Calculated properties

compound, symmetry, case, method, remark, result, expt.
Al10NbW, "P312, no. 149", -, hybrid DFT (HSE06), -, density of states within about 0.4 eV of the Fermi energy 0.254 states/eV per atom, -
GeO4Sn, "P-421m, no. 113", -, HISS, -, computed Eg^dir 4.589 eV, -
C2Ge3Si4Sn, "Imm2, no. 44", -, DFT (PBEsol), -, computed band gap 0.0 eV, -
NiRu2, "P-3m1, no. 164", -, PET-OMat-S (machine-learned potential), -, V/N 13 Å^3/atom, -
NaRhTe2, "P-3m1, no. 164", -, DFT (PBEsol), -, bulk elastic modulus 47 GPa, -
AlCo5Ta2, "C222, no. 21", -, PET-OMat-S (machine-learned potential), -, bulk elastic modulus 202 GPa, -
Mo5Nb2Ta, "I4/mmm, no. 139", -, PET-OMat-S (machine-learned potential), -, V/N 17 Å^3/atom, -
Ge2MoNb, "Imm2, no. 44", -, DFT (PBEsol), -, E_f -0.2 eV/atom, -
Al7AsInN5P2, "Pm, no. 6", +1% uniaxial strain along [010], PET-OMAD-S (machine-learned potential), without LO-TO splitting, maximum zone-center phonon frequency (no LO-TO splitting) 717 cm-1, -
As2Cu2PbSr, "P-3m1, no. 164", on the lattice of SrBaCu2As2, DFT (PBEsol), -, min. optical phonon freq. at Γ (imag. as negative) 40.37 cm-1, -
Rh4Sn7Pb, P-43m, -, DFT (r2SCAN), -, mass per unit volume 9.259 g cm⁻³; average nearest-neighbor distance ⟨dNN⟩ 2.737 angstrom; cell length a 6.383 angstrom; mean separation ⟨d⟩ between tin and its 4 closest neighbors 2.753 angstrom; mean separation ⟨d⟩ between lead and its 4 closest neighbors 2.844 angstrom, -
BPt2, "Pnnm, no. 58", -, DFT (PBEsol), -, V/N 13 Å^3/atom, -
TaIrSi, F-43m, -, DFT (PBEsol), -, Voigt–Reuss–Hill shear modulus 89.06 GPa; VRH-averaged elastic modulus E 236.5 GPa; single-crystal elastic constant C11 315.2 GPa; single-crystal elastic constant C12 185.8 GPa; single-crystal elastic constant C44 110.3 GPa, -
As4CsKMg4Rb2, "I4mm, no. 107", -, hybrid DFT (HSE06), -, single-crystal elastic constant C13 12.87 GPa; single-crystal elastic constant C33 25.78 GPa; single-crystal elastic constant C44 12.35 GPa; Poisson's ratio νH in the Hill approximation 0.205; polycrystalline longitudinal sound velocity 3.603 km s⁻¹; vt (polycrystal) 2.195 km s⁻¹, -
GeMgP2, "P-4m2, no. 115", -, HISS+SOC, -, computed Eg^dir 1.388 eV, "GeMgP2 (sphalerite, F-43m): band gap = 2.0 eV"
TaW, "Cmm2, no. 35", -, hybrid DFT (HSE06), -, density of states within about 0.2 eV of the Fermi energy 0.625 states/eV per atom, -
GaAlS2Se, Cm, -, DFT (r2SCAN), -, cell length a 12.43 angstrom; b-axis length 3.752 angstrom; c-axis lattice parameter 5.479 angstrom; mass per unit volume 3.441 g cm⁻³; average nearest-neighbor distance ⟨dNN⟩ 2.263 angstrom; mean separation ⟨d⟩ between sulfur and its 2 closest neighbors 2.256 angstrom, -
CuGeHgNaSSe3, "P1, no. 1", -, DFT (PBEsol), -, E_f -0.4 eV/atom, -
AsIn6N5, "P31m, no. 157", -, PET-OMat-S (machine-learned potential), -, V/N 18 Å^3/atom, -
Mo3V4W, "Fmmm, no. 69", -, DFT (PBEsol), -, bulk elastic modulus 245 GPa, -
ScHfRh2, Fm-3m, -, DFT (PBEsol), -, E_f -0.9 eV/atom, -
Ba2Mg2P2O, I4/mmm, -, MACE-MPA-0 (machine-learned potential), -, Voigt–Reuss–Hill shear modulus 32.53 GPa; VRH-averaged elastic modulus E 79.69 GPa; single-crystal elastic constant C11 99.95 GPa; single-crystal elastic constant C12 46.63 GPa; single-crystal elastic constant C13 23.39 GPa; single-crystal elastic constant C33 65.80 GPa, -
Al2BaIrRh, "I-4m2, no. 119", on the lattice of BaRhIrSn2, DFT (r2SCAN), -, phonon-limited in-plane resistivity ρab at room temperature 32.78 μΩ-cm; e-ph resistivity at room temperature (I ∥ c) 86.85 μΩ-cm; electron-phonon coupling constant λ 0.215; electron mean free path (EMFP) at room temperature 14.72 nm, -
H2INaS, "Pmma, no. 51", -, PET-OMat-S (machine-learned potential), -, E_f -0.7 eV/atom, -